* cubic Dy2O3, indium-for-dysprosium substitution, site 8a, first coordination shell 6 × O, average site–O distance 2.28 Å: DD-RSH-CAM (remark: this charge state isn't settled) distance from the In atom to its nearest neighbour, O (charge -2) 2.53 Å, displacement of the In atom from the lattice site (charge -2) 0.42 Å
* monoclinic zirconia, In substituting for Zr (In_Zr): r²SCAN (remark: this charge state isn't settled) distance from the In atom to its nearest neighbour, O (charge +2) 2.11 Å, displacement of the In atom from the lattice site (charge +2) 0.34 Å, distance from the In atom to its nearest neighbour, O (charge +1) 2.09 Å, displacement of the In atom from the lattice site (charge +1) 0.20 Å
* wurtzite BeO (P63mc), In on Be's site: DD-RSH-CAM distance from the In atom to its nearest neighbour, O (charge +1) 1.96 Å, displacement of the In atom from the lattice site (charge +1) 0.04 Å, distance from the In atom to its nearest neighbour, O (charge 0) 2.05 Å, displacement of the In atom from the lattice site (charge 0) 0.03 Å, distance from the In atom to its nearest neighbour, O (charge -1) 2.12 Å, displacement of the In atom from the lattice site (charge -1) 0.10 Å
* ceria (CeO2), In substituting for Ce (In_Ce): r²SCAN distance from the In atom to its nearest neighbour, O (charge +2) 2.13 Å, displacement of the In atom from the lattice site (charge +2) 0.45 Å, distance from the In atom to its nearest neighbour, O (charge +1) 2.11 Å, displacement of the In atom from the lattice site (charge +1) 0.36 Å, distance from the In atom to its nearest neighbour, O (charge -1) 2.33 Å, displacement of the In atom from the lattice site (charge -1) 0.00 Å
* ferroelectric lithium niobate, In substituting for Nb (In_Nb): DD-RSH-CAM distance from the In atom to its nearest neighbour, O (charge +4) 1.99 Å, displacement of the In atom from the lattice site (charge +4) 0.60 Å, distance from the In atom to its nearest neighbour, O (charge +3) 2.01 Å, displacement of the In atom from the lattice site (charge +3) 0.51 Å, distance from the In atom to its nearest neighbour, O (charge +2) 2.03 Å, displacement of the In atom from the lattice site (charge +2) 0.32 Å
* cubic Y2O3 (Ia-3), In on Y's site, on the 8a site with 6 O neighbours at a mean 2.28 Å: r²SCAN (remark: this charge state isn't settled) distance from the In atom to its nearest neighbour, O (charge +1) 2.18 Å, displacement of the In atom from the lattice site (charge +1) 0.10 Å
* ordered inverse spinel zinc orthostannate (No. 91), In substituting for Zn (In_Zn), 4a site, CN = 6 (O), d_avg = 2.13 Å: r²SCAN distance from the In atom to its nearest neighbour, O (charge +1) 2.11 Å, displacement of the In atom from the lattice site (charge +1) 0.02 Å
* zircon-type hafnium silicate, In substituting for Hf (In_Hf): r²SCAN distance from the In atom to its nearest neighbour, O (charge 0) 2.12 Å, displacement of the In atom from the lattice site (charge 0) 0.12 Å, distance from the In atom to its nearest neighbour, O (charge -1) 2.15 Å, displacement of the In atom from the lattice site (charge -1) 0.00 Å
* corundum-type gallium oxide, In substituting for Ga (In_Ga): HSE06 (remark: this charge state isn't settled) distance from the In atom to its nearest neighbour, O (charge +2) 1.97 Å, displacement of the In atom from the lattice site (charge +2) 0.28 Å, distance from the In atom to its nearest neighbour, O (charge +1) 2.05 Å, displacement of the In atom from the lattice site (charge +1) 0.09 Å, distance from the In atom to its nearest neighbour, O (charge 0) 2.05 Å, displacement of the In atom from the lattice site (charge 0) 0.08 Å
* Cu2O (cuprous oxide) (No. 224), In substituting for Cu (In_Cu): DD-RSH-CAM (remark: this charge state isn't settled) distance from the In atom to its nearest neighbour, O (charge +1) 2.19 Å, displacement of the In atom from the lattice site (charge +1) 0.02 Å, distance from the In atom to its nearest neighbour, O (charge 0) 2.26 Å, displacement of the In atom from the lattice site (charge 0) 0.29 Å
* trigonal yttrium oxyfluoride, In substituting for Y (In_Y): DD-RSH-CAM (remark: this charge state isn't settled) distance from the In atom to its nearest neighbour, O (charge +3) 2.10 Å, displacement of the In atom from the lattice site (charge +3) 0.50 Å, distance from the In atom to its nearest neighbour, O (charge +2) 2.07 Å, displacement of the In atom from the lattice site (charge +2) 0.41 Å, distance from the In atom to its nearest neighbour, O (charge 0) 2.09 Å, displacement of the In atom from the lattice site (charge 0) 0.13 Å
* magnesium aluminate spinel (No. 227), In substituting for Mg (In_Mg): r²SCAN distance from the In atom to its nearest neighbour, O (charge +1) 2.01 Å, displacement of the In atom from the lattice site (charge +1) 0.00 Å, distance from the In atom to its nearest neighbour, O (charge 0) 2.08 Å, displacement of the In atom from the lattice site (charge 0) 0.00 Å
* macedonite (lead titanate), In substituting for Ti (In_Ti): r²SCAN (remark: this charge state isn't settled) distance from the In atom to its nearest neighbour, O (charge +1) 2.07 Å, displacement of the In atom from the lattice site (charge +1) 0.08 Å
* Pb2ZrTiO6 (R3m), In on Ti's site: r²SCAN (remark: this charge state isn't settled) distance from the In atom to its nearest neighbour, O (charge 0) 2.10 Å, displacement of the In atom from the lattice site (charge 0) 0.05 Å, distance from the In atom to its nearest neighbour, O (charge -1) 2.08 Å, displacement of the In atom from the lattice site (charge -1) 0.04 Å